At the r2SCAN meta-GGA level, substitutional bismuth on the titanium site (site 1 of 3) in MgTi5N6 (space group C2/m, #12) (1 out of 15) shows a substitution energy of 9.38 eV.
According to AM05, substitutional hafnium on the zirconium site in cubic Laves phase ZrCo2 (1 out of 8) (remark: doubtful: it includes the strain energy of another functional's geometry) has a substitution energy of -0.15 eV.
According to r²SCAN+rVV10, substitutional copper on the platinum site (site 2 of 2) in Fe3C-type Pt3Si (1 out of 24) (remark: doubtful: it includes the strain energy of another functional's geometry) has a substitution energy of 0.46 eV.
At the DFT-LDA level, Sn substituting for In in Zr2InC (space group R-3m) (1 in 7) (remark: doubtful: it includes the strain energy of another functional's geometry) shows a substitution energy of -0.48 eV.
According to PET-OMAD-S (machine-learned potential), Ag substituting for Au in Sr2AuGa4Ge3 (space group P-4m2) (1 in 4) has a substitution energy of 0.62 eV.
According to r2SCAN meta-GGA, substitutional oxygen on the nitrogen site (3-fold site) in a sheet of W2N3 (1 out of 21) has a substitution energy of -3.19 eV.
At the DFT (PBEsol) level, Mg substituting for Y in YB6 (space group Pm-3m) (1 in 8) shows a substitution energy of 2.87 eV.
According to HSE06 hybrid DFT, substitutional zirconium on the titanium site (site 2 of 2) in Al4Ti3C6 (space group R-3m, #166) (1 out of 12) has a substitution energy of -0.07 eV.
According to PET-OMat-S (machine-learned potential), substitutional bismuth on the magnesium site in Mg2Sc3MnS8 (space group R-3m, #166) (1 out of 4) has a substitution energy of 2.63 eV.
According to r²SCAN+rVV10, a substitutional lead impurity in face-centered cubic Rh (1 out of 27) has a substitution energy of 0.88 eV.
According to vdW-DF-C09, substitutional molybdenum on the hafnium site in Hf2S (space group P63/mmc, #194) (1 out of 16) (remark: doubtful: it includes the strain energy of another functional's geometry) has a substitution energy of 1.88 eV.
At the r²SCAN+D3(BJ)-ATM level, substitutional silicon on the nitrogen site (next to 1 Al and 3 Ga) in ordered Ga0.75Al0.25N (space group Pmm2, #25) (1 out of 16) shows a substitution energy of 6.44 eV.